Simulation summary

Task: estimate the r2SCAN+U result for Cu3Mn(PO4)4 (Pm).
Answer: nearest-neighbour P–O distance 1.52 Å, nearest-neighbour Cu–O distance 1.82 Å and nearest-neighbour Mn–O distance 1.86 Å

Task: estimate the r2SCAN result for Na4ZnNp3N8 (R-3m).
Answer: effective hole mass parallel to the ab plane 5.8 m_0 and m_h* (∥ c) 11 m_0

Task: estimate the HSE06 result for MgPuI6 (P-31m).
Answer: calculated E_g^dir 1.12 eV

Task: estimate the HSE06 result for potassium iron(III) pyrophosphate (KFeP2O7) (P2_1/c).
Answer: calculated E_g^dir 4.06 eV

Task: estimate the r2SCAN result for RhPd2Pt (P4/mmm).
Answer: Rh 4d orbital occupancy per atom 8.1, band center ε_4d − E_F of occupied Rh states -2.68 eV, Pd 4d orbital occupancy per atom 9.2, band center ε_4d − E_F of occupied Pd states -2.97 eV, Pt 5d orbital occupancy per atom 9.0 and band center ε_5d − E_F of occupied Pt states -2.97 eV

Q: What does r2SCAN give for La(BH4)3 (Fm-3c)?
A: The nearest-neighbour B–H distance is 1.22 Å and the nearest-neighbour La–H distance is 2.46 Å.

Q: What does r2SCAN+rVV10 give for KAuSe (Cmcm)?
A: The B/G is 2.18, the longitudinal wave velocity is 2.29 km/s, the transverse speed of sound is 1.22 km/s, the average sound speed v_avg is 1.36 km/s, the Debye temperature (Θ_D) is 133 K and the minimum lattice thermal conductivity is 0.28 W/(m K).

Q: What does r2SCAN+U give for Na3NiSc2O6 (C2/m)?
A: The average spin moment m_s per Ni site including the moments it induces is 1 μB.

Task: estimate the r2SCAN result for InCr5Se8 (C2/m).
Answer: width of the fully spin-polarized energy window below the VBM 0.31 eV and CBM offset between the two spin channels 0.56 eV

Task: estimate the r2SCAN+rVV10 result for Ca2SeBr2 (P-3m1).
Answer: electron eff. mass (ab plane) 0.52 m_0 and effective mass of electrons along the crystallographic c axis 1.1 m_0

Q: What does r2SCAN give for Zr5Ru4Ga (P4/mmm)?
A: The interband part of Im ε(ω) at a photon energy of 3 eV is 20 and the interband part of Im ε(ω) at a photon energy of 5 eV is 13.

Task: estimate the r2SCAN result for Ni6Pt5Cu (Immm).
Answer: atomic volume 12.8 A^3/atom

Q: What does r2SCAN give for La2CuGe3 (Pmm2)?
A: The average Bader charge of La is 1.47 e, the average Bader charge of Cu is -0.47 e and the average Bader charge of Ge is -0.82 e.

Q: What does r2SCAN+U give for FeTe2O5 (Pna2_1)?
A: The second-order elastic constant C44 is 32.7 GPa, the second-order elastic constant C55 is 42.0 GPa and the second-order elastic constant C66 is 27.4 GPa.

Task: estimate the r2SCAN result for Y2Pd6As3 (P-62m).
Answer: atomic volume 18.3 A^3/atom

Task: estimate the r2SCAN result for SmCoGa4 (Cmcm).
Answer: unscreened Drude plasma energy 4.43 eV, lowest unscreened intraband plasma energy over electric-field directions 2.82 eV, lowest plasmon energy 14.66 eV, absorptance averaged over the solar spectrum in the opaque limit 39 %, visible transmittance T_vis at a film thickness of 10 nm 17 % and energy width ΔE of the hyperbolic window 0.00 eV